First-principles data

crystal; space group; system; method; remark; q_min (lowest stable charge state) [e]
Al7BN8; Cm; Mn on Al's site, an ordered alloy, on the 4b site with 4 N neighbours at a mean 1.90 Å; DD-RSH-CAM; "a charge may not be stable; the carriers may be the host's own; this method missed its lab check"; -2
inverse spinel zinc orthostannate; P4_122; sodium substitutional on zinc (Na_Zn), site 4a, first coordination shell 6 × O, average site–O distance 2.12 Å; HSE06; "a lower state may be missing; a further charge may be stable; not checked against measurements"; -1
Al7N8Sc; Cm; rhenium substitutional on aluminum (Re_Al), ordered alloy, Wyckoff position 2a, coordinated by 4 N at an average distance of 1.91 Å; r2SCAN with HSE06 band edges; a charge may not be stable; -3
Al3N4Y; Cm; cerium substitutional on aluminum (Ce_Al), ordered alloy, Wyckoff position 2a, coordinated by 4 N at an average distance of 1.96 Å; DD-RSH-CAM; "a charge may not be stable; not checked against measurements"; -3
trigonal yttrium oxyfluoride; -; gadolinium substitutional on yttrium (Gd_Y); HSE06; "the carriers may be the host's own; a charge may not be stable; a further charge may be stable"; -2
S3SeZn4; P-43m; interstitial silicon (Si_i), ordered phase of the alloy; r2SCAN with HSE06 band edges; "a lower state may be missing; a charge may not be stable"; -2
Si2CN4 (silicon carbodiimide nitride); Aea2; interstitial copper (Cu_i); r2SCAN with HSE06 band edges; "a lower state may be missing; the carriers may be the host's own; a charge may not be stable; a further charge may be stable"; -3
Bi3SbTe6; R-3m; interstitial chromium (Cr_i), ordered phase of the alloy; r2SCAN+rVV10 with HSE06 band edges; "a lower state may be missing; a further charge may be stable; this method missed its lab check"; 0.00
AlInP2; P-4m2; rhodium substitutional on indium (Rh_In); r2SCAN with HSE06 band edges; -; -2
As2Se3; C2/m; Re on As's site, on the 4i site with 6 Se neighbours at a mean 2.68 Å; r2SCAN+rVV10 with HSE06 band edges; "a further charge may be stable; this method missed its lab check"; -1
rhombohedral antimony(III) telluride; -; nickel substitutional on antimony (Ni_Sb); HSE06; "a charge may not be stable; a further charge may be stable; this method missed its lab check"; -2